With RPBE//r²SCAN+rVV10, we obtain for the reaction Zr* + 4 F* + 4 CH4(g) → Zr vacancy + Zr(CH3)4(g) + 4 HF(g) at a top Zr atom (originally bonded to 6 F) on β-ZrF₄ (100) surface (1.54 nm² cell) (remark: r2SCAN+rVV10 missed its lab check on which materials etch) an overall energy of reaction per atom etched of 10.42 eV. Calculations on the etch reaction AlF3(s) + en(g) → AlF3(en)(g) (en = ethylenediamine) of bulk AlF3 (R-3c) with rev-vdW-DF2//r²SCAN+rVV10 (remark: only r2SCAN+rVV10 has a lab check's verdict) yield an overall energy of reaction per atom etched of 0.88 eV. With ωB97M-V//r²SCAN+rVV10, we obtain for the reaction Zr* + 4 F* + 2 Hacac(g) → Zr vacancy + ZrF2(acac)2(g) + 2 HF(g) at a top Zr atom (originally bonded to 6 F) on amorphous ZrF4 (1.39 nm² cell) (remark: r2SCAN+rVV10 missed its lab check on which materials etch; one site of one small amorphous model) an overall energy of reaction per atom etched of 2.37 eV. Calculations on the reaction Al* + 3 F* + PEt3(g) → Al vacancy + AlF3(PEt3)(g) at a top Al atom (originally bonded to 3 O and 3 F) on fluorinated α-Al2O3(0001), with 15.3 F per nm² (1.37 nm² cell) with RPBE//r²SCAN+rVV10 (remark: not checked against measurements) yield an overall energy of reaction per atom etched of 1.09 eV. Calculations on the reaction Hf* + 4 F* + Ga(NMe2)3(g) → Hf vacancy + HfF3(NMe2)(g) + GaF(NMe2)2(g) at a top Hf atom (originally bonded to 5 F and 1 O) on a-HfO₂ surface, F surface density 6.7 nm⁻² (1.19 nm² cell) with rev-vdW-DF2//r²SCAN+rVV10 (remark: r2SCAN+rVV10 missed its lab check on which materials etch; one patch of a glass that a learned potential made; the surface is metastable, as it has a lower form) yield an overall energy of reaction per atom etched of 3.77 eV. Calculations on the reaction Hf* + 4 F* + 2 SiCl4(g) → Hf vacancy + HfF2Cl2(g) + 2 SiFCl3(g) at a top Hf atom (originally bonded to 6 F) on glassy HfF₄ (1.39 nm² cell) with HSE06-D3(BJ)//r²SCAN+rVV10 (remark: r2SCAN+rVV10 missed its lab check on which materials etch; one site of one small amorphous model) yield an overall energy of reaction per atom etched of 2.10 eV.